1. ZnMnAsO (No. 129), neutral oxygen interstitial (Oᵢ), 32-atom cell, from the pure elements: MS-B86bl (remark: doubtful: it includes the strain energy of another functional's geometry) defect formation enthalpy ΔH_f -0.11 eV
2. antiperovskite Rb3AuO (Pm-3m), neutral Ar interstitial, 40-atom cell, from the pure elements: hybrid DFT (HSE06) (remark: doubtful: it includes the strain energy of another functional's geometry) defect formation enthalpy ΔH_f 1.01 eV
3. Zr₃S₄Te₂ (No. 156), neutral vacancy on the zirconium sublattice (VZr) (site 2 of 3), 36-atom cell, from the pure elements: r2SCAN+D3(BJ) (remark: doubtful: the cell, or its vacuum, may be too small for this result) defect formation enthalpy ΔH_f 5.35 eV
4. Ga₄Te₂SeS, neutral vacancy on the gallium sublattice (VGa) (site 7 of 8) in a sheet, 32-atom cell, from the pure elements: PBEsol+D3 (remark: doubtful: it includes the strain energy of another functional's geometry) defect formation enthalpy ΔH_f 2.80 eV
5. ordered ZnSe₀.₅Te₀.₅ (No. 25), neutral vacancy on the selenium sublattice (VSe) (site 2 of 2), 24-atom cell, from the pure elements: DFT-PBEsol defect formation enthalpy ΔH_f 3.41 eV
6. Ca₂Pt₄Ga₃Al (No. 115), neutral vacancy on the platinum sublattice (VPt) (site 3 of 3), 30-atom cell, from the pure elements: r2SCAN+SOC (remark: doubtful: it includes the strain energy of another functional's geometry) defect formation enthalpy ΔH_f 2.79 eV
7. ordered Ga₂Se₁.₅Te₁.₅ (No. 8), neutral selenium-on-tellurium antisite (SeTe) (site 2 of 3), 30-atom cell, from the pure elements: DFT-PBEsol defect formation enthalpy ΔH_f -0.45 eV
8. ZrTaIr2 (P4/mmm), neutral Zr-on-Ta antisite, 32-atom cell, from the pure elements: PET-OMAD-S (machine-learned potential) defect formation enthalpy ΔH_f -0.20 eV
9. Ta₂W₂Se₇Te (No. 6), neutral tellurium-on-tantalum antisite (TeTa) (next to 6 Se), 24-atom cell, from the pure elements: optB88-vdW (remark: doubtful: it includes the strain energy of another functional's geometry) defect formation enthalpy ΔH_f 5.53 eV
10. Ti₃Mo₂Ni (No. 123), neutral vacancy on the titanium sublattice (VTi) (8-fold site), 24-atom cell, from the pure elements: PET-OMat-S (machine-learned potential) defect formation enthalpy ΔH_f 3.84 eV
11. Sc5Se4S (I4/m), neutral S-on-Se antisite, 30-atom cell, from the pure elements: r2SCAN+rVV10 defect formation enthalpy ΔH_f -0.64 eV
12. Sc₃Hf₅N₈ (No. 166), neutral vacancy on the hafnium sublattice (VHf) (site 2 of 3), 32-atom cell, from the pure elements: MACE-MPA-0 (machine-learned potential) defect formation enthalpy ΔH_f 2.81 eV
13. ordered HgSe₀.₅Te₀.₅ (No. 160), neutral selenium interstitial (Seᵢ), 32-atom cell, from the pure elements: PET-OMat-S (machine-learned potential) defect formation enthalpy ΔH_f 0.86 eV
14. TiMo₆Co (No. 12), neutral cobalt-on-molybdenum antisite (CoMo) (next to 2 Co, 10 Mo and 2 Ti), 24-atom cell, from the pure elements: vdW-DF-C09 (remark: doubtful: it includes the strain energy of another functional's geometry) defect formation enthalpy ΔH_f 0.48 eV
15. CaPd₄In₂Sn (No. 166), neutral calcium-on-indium antisite (CaIn), 32-atom cell, from the pure elements: DFT-PBEsol (remark: doubtful) defect formation enthalpy ΔH_f -0.20 eV
16. Sc₃Pd₂Zn₇ (No. 12), neutral scandium-on-zinc antisite (ScZn) (site 2 of 3), 36-atom cell, from the pure elements: PET-MAD-S 1.6 (machine-learned potential) defect formation enthalpy ΔH_f 0.44 eV